First-principles data

1. C17H13ClFNO3 (P-1): r2SCAN+rVV10 ⟨V$_{Bader}$⟩(C) 9.4 Å3, ⟨V$_{Bader}$⟩(H) 6.3 Å3, ⟨V$_{Bader}$⟩(O) 16.1 Å3, ⟨V$_{Bader}$⟩(N) 11.6 Å3, ⟨V$_{Bader}$⟩(Cl) 27.9 Å3, ⟨V$_{Bader}$⟩(F) 15.5 Å3
2. Rh$_{2}$Zn$_{3}$ (P4/m, No. 83): r2SCAN ⟨V$_{Bader}$⟩(Rh) 16.6 Å3, ⟨V$_{Bader}$⟩(Zn) 11.4 Å3
3. CsYbGaS$_{3}$ (Cmcm, No. 63): r2SCAN+rVV10 ⟨V$_{Bader}$⟩(Cs) 37.3 Å3, ⟨V$_{Bader}$⟩(Yb) 15.5 Å3, ⟨V$_{Bader}$⟩(Ga) 13.1 Å3, ⟨V$_{Bader}$⟩(S) 32.6 Å3
4. Ti$_{2}$NiSi$_{2}$ (C2/m, No. 12): r2SCAN ⟨V$_{Bader}$⟩(Ti) 10.6 Å3, ⟨V$_{Bader}$⟩(Ni) 14.0 Å3, ⟨V$_{Bader}$⟩(Si) 17.0 Å3
5. TmCrTeO$_{6}$ (P$\bar{3}$1c, No. 163): r2SCAN+U ⟨V$_{Bader}$⟩(Tm) 12.6 Å3, ⟨V$_{Bader}$⟩(Cr) 7.6 Å3, ⟨V$_{Bader}$⟩(Te) 8.3 Å3, ⟨V$_{Bader}$⟩(O) 13.1 Å3
6. Ca$_{4}$SiSb (P4/mmm, No. 123): r2SCAN ⟨V$_{Bader}$⟩(Ca) 17.3 Å3, ⟨V$_{Bader}$⟩(Si) 59.7 Å3, ⟨V$_{Bader}$⟩(Sb) 63.0 Å3
7. Cu$_{2}$HfTe$_{2}$Se (C2/m, No. 12): r2SCAN ⟨V$_{Bader}$⟩(Cu) 14.8 Å3, ⟨V$_{Bader}$⟩(Hf) 14.4 Å3, ⟨V$_{Bader}$⟩(Te) 34.3 Å3, ⟨V$_{Bader}$⟩(Se) 30.5 Å3
8. Mn16GeC4 (C2/m): r2SCAN ⟨V$_{Bader}$⟩(Mn) 11.6 Å3, ⟨V$_{Bader}$⟩(Ge) 16.7 Å3, ⟨V$_{Bader}$⟩(C) 10.2 Å3
9. La$_{2}$Co$_{2}$Br (P$\bar{6}$m2, No. 187): r2SCAN ⟨V$_{Bader}$⟩(La) 25.1 Å3, ⟨V$_{Bader}$⟩(Co) 19.3 Å3, ⟨V$_{Bader}$⟩(Br) 35.5 Å3
10. Ti$_{5}$Ge$_{3}$N (P6$_{3}$/mcm, No. 193): r2SCAN ⟨V$_{Bader}$⟩(Ti) 10.2 Å3, ⟨V$_{Bader}$⟩(Ge) 21.7 Å3, ⟨V$_{Bader}$⟩(N) 11.1 Å3
11. V$_{12}$AlGe$_{3}$ (Pmmm, No. 47): r2SCAN ⟨V$_{Bader}$⟩(V) 12.2 Å3, ⟨V$_{Bader}$⟩(Al) 14.3 Å3, ⟨V$_{Bader}$⟩(Ge) 18.5 Å3
12. Sn$_{4}$PSe$_{3}$ (P2/c, No. 13): r2SCAN+rVV10 ⟨V$_{Bader}$⟩(Sn) 22.4 Å3, ⟨V$_{Bader}$⟩(P) 25.4 Å3, ⟨V$_{Bader}$⟩(Se) 28.8 Å3
13. Mg4TiIn5 (P4/mmm): r2SCAN ⟨V$_{Bader}$⟩(Mg) 8.1 Å3, ⟨V$_{Bader}$⟩(Ti) 14.8 Å3, ⟨V$_{Bader}$⟩(In) 34.3 Å3
14. SrZnGa$_{3}$ (I4mm, No. 107): r2SCAN ⟨V$_{Bader}$⟩(Sr) 19.1 Å3, ⟨V$_{Bader}$⟩(Zn) 19.1 Å3, ⟨V$_{Bader}$⟩(Ga) 21.3 Å3
15. GaV2O6 (Cm): r2SCAN+U ⟨V$_{Bader}$⟩(Ga) 7.7 Å3, ⟨V$_{Bader}$⟩(V) 7.4 Å3, ⟨V$_{Bader}$⟩(O) 14.5 Å3
16. ZrMnNiSi2 (I-4m2): r2SCAN ⟨V$_{Bader}$⟩(Zr) 14.1 Å3, ⟨V$_{Bader}$⟩(Mn) 11.9 Å3, ⟨V$_{Bader}$⟩(Ni) 13.3 Å3, ⟨V$_{Bader}$⟩(Si) 16.0 Å3
17. BaSr$_{3}$Al$_{8}$ (P3m1, No. 156): r2SCAN ⟨V$_{Bader}$⟩(Ba) 26.4 Å3, ⟨V$_{Bader}$⟩(Sr) 19.8 Å3, ⟨V$_{Bader}$⟩(Al) 25.7 Å3
18. La4NS3 (I4/mmm): r2SCAN ⟨V$_{Bader}$⟩(La) 22.4 Å3, ⟨V$_{Bader}$⟩(N) 19.9 Å3, ⟨V$_{Bader}$⟩(S) 27.5 Å3
19. MgInCl$_{3}$ (Pnma, No. 62): r2SCAN+rVV10 ⟨V$_{Bader}$⟩(Mg) 5.5 Å3, ⟨V$_{Bader}$⟩(In) 27.6 Å3, ⟨V$_{Bader}$⟩(Cl) 29.4 Å3
20. Fe$_{4}$CoIr$_{5}$ (Pmmm, No. 47): r2SCAN ⟨V$_{Bader}$⟩(Fe) 9.4 Å3, ⟨V$_{Bader}$⟩(Co) 9.6 Å3, ⟨V$_{Bader}$⟩(Ir) 17.1 Å3
21. BaPdIn (C2/m, No. 12): r2SCAN ⟨V$_{Bader}$⟩(Ba) 29.4 Å3, ⟨V$_{Bader}$⟩(Pd) 26.2 Å3, ⟨V$_{Bader}$⟩(In) 32.7 Å3
22. Zr2Ni3Ga (P63/mmc): r2SCAN ⟨V$_{Bader}$⟩(Zr) 14.2 Å3, ⟨V$_{Bader}$⟩(Ni) 14.4 Å3, ⟨V$_{Bader}$⟩(Ga) 14.8 Å3
23. NaPd$_{6}$Si$_{4}$ (P$\bar{6}$m2, No. 187): r2SCAN ⟨V$_{Bader}$⟩(Na) 8.1 Å3, ⟨V$_{Bader}$⟩(Pd) 17.5 Å3, ⟨V$_{Bader}$⟩(Si) 13.2 Å3
24. SrMg$_{7}$Ag$_{5}$ (Imm2, No. 44): r2SCAN ⟨V$_{Bader}$⟩(Sr) 20.9 Å3, ⟨V$_{Bader}$⟩(Mg) 10.7 Å3, ⟨V$_{Bader}$⟩(Ag) 35.5 Å3